Simulation summary

compound & system & method & remark & result \\
\hline
B20 rhenium monosilicide & cell and coordinates from the r²SCAN meta-GGA & HSE06 + Boltzmann transport with a constant relaxation time & the same calculation in r2SCAN missed its lab check on Hall coefficients for a constant mean free path; the mean Hall coefficient's sign depends on the scattering that is assumed & ordinary R_H (295 K, B → 0) -0.426 ×10⁻¹⁰ m³/C \\
α-cristobalite SiO2(101) with 4.9 Si-CH3 per nm² & etch step (*O)3Si(CH3) + H2O(g) → (*O)2Si(CH3)(OH) + *OH (H2O breaking the Si-O back bond), lateral cell size: 1.63 nm² & HSE06-D3(BJ)//r2SCAN+rVV10 & - & theoretical electronic band gap of the thin slab prior to the step, with surface states included 7.36 eV; energy of the highest occupied state of the initial slab, referenced to vacuum -8.14 eV; vacuum-referenced lowest unoccupied eigenvalue of the slab prior to the step -0.78 eV; theoretical band gap of the thin slab at the transition state, including surface states 6.58 eV; theoretical band gap of the thin slab with adsorbed products, including surface states 6.97 eV \\
Bi at the Σ3 (112)[1-10] symmetric tilt grain boundary in fcc Cu & substituting for Cu 2.0 Å from the boundary plane, one solute atom per 0.63 nm² & r2SCAN & this method missed its lab check & segregation energy ΔE_seg from a bulk Cu substitutional site (negative if bound) -0.11 eV \\
low-density amorphous InGaZnO4 (5.24 g/cm³) & In atom (with a share of the trapped electrons; neighbours O at 2.15, 2.23 and 2.40 Å; nearest metal Zn at 2.63 Å; 3.1 Å from the defect) at interstitial H (charge -1; as a hydroxyl; nearest metals Zn at 2.4 Å, Zn at 2.5 Å, Zn at 2.6 Å, In at 3.1 Å and Ga at 3.3 Å) & LAK on r2SCAN geometries & such values missed their lab check, which had only other elements; a learned potential made the glass; metals trap two of the electrons, and in HSE06 such forms are almost never as stable as charge +1; includes a lasting rearrangement of the glass; the sign means little, as η is near 1 & quadrupole coupling constant C_Q of ¹¹⁵In -348 MHz; η_Q 0.93 \\